First-principles data

crystal & symmetry & case & theory & mean CLTE, 300 K to 1600 K (MD, DFT-corrected potential) [10⁻⁶/K] \\
\hline
HfZrN2 & R-3m & temperature: 1600 & PET-MAD corrected by r²SCAN, by classical dynamics & 8.8 \\